Simulation summary

Q: What does PET-OMAD-S (machine-learned potential) give for GaAlSbAs (Pm)?
A: The bulk modulus is 56 GPa.

Task: estimate the PET-OMat-S (machine-learned potential) result for a neutral Se vacancy defect in rock-salt lead selenide (32-atom cell, Pb-rich).
Answer: formation energy 1.10 eV

Task: estimate the PET-OMat-S (machine-learned potential) result for MgScB4 (Immm, No. 71).
Answer: transverse speed of sound in a polycrystal 7.227 km/s and elastic Debye temperature 1100 K

Task: estimate the PET-OMat-S (machine-learned potential) result for a two-dimensional (2D) nanosheet of ZrTiSeS2O3 (remark: doubtful: the cell and its end members may not have kept one structure).
Answer: energy of mixing from ZrTiSeS5 and ZrTiSeO5 as such sheets 135.2 meV/atom

Q: What does PBEsol give for a (110)-oriented AgSn2 surface (I4/mmm, No. 139) (4.6 Å film)?
A: The computed band gap is 0.00 eV.

Q: What does PBEsol give for Zr substituting for Ti in L12 TiPd3 (Pm-3m) (1 in 8)?
A: The lattice constant a is 3.882 Å, the mean distance from the doped site to its 12 nearest neighbours is 2.777 Å and the change in volume per atom is 1.021 %.

Q: What does PBEsol give for YGaO3 (I4/mcm, No. 140)?
A: The density is 6.321 g/cm³, the mean distance to the nearest neighbour is 2.014 Å, the lattice constant a is 5.338 Å, the lattice constant c is 7.620 Å and the mean distance from Y to its 8 nearest neighbours is 2.497 Å.

Q: What does rev-vdW-DF2 give for a two-dimensional (2D) nanosheet of ordered Hf0.5Ti0.5SeTe (Pm, No. 6) (1 layer)?
A: The density of states within about 0.2 eV of the Fermi level is 0.325 states/eV per atom.